Calculated properties

| formula | space group | case | functional | remark | result |
|---|---|---|---|---|---|
| cubic Y2O3 | Ia-3, no. 206 | oxygen self-interstitial (O_i), most stable configuration of each charge state | HSE06 | not checked against measurements | algebraically smallest eigenvalue of Pij, the elastic dipole tensor, in the -2 charge state with EF at the valence-band edge (positive if the crystal expands) 8.4 eV; elastic dipole P_mid (intermediate eigenvalue, positive for outward expansion of the crystal), charge -2, EF = VBM 11.4 eV; highest elastic dipole principal value for the defect with charge -2, Fermi level at the top of the valence band (expansion positive) 11.4 eV |
| 4-layer stack of H-MoTe2 in AbA BaB AcA CaC stacking | - | stacking order: bottom → top, anions: uppercase | LDA | not checked against measurements | energy of the valence band top measured from the vacuum level above -5.002 eV; conduction band minimum relative to the top vacuum level -4.265 eV |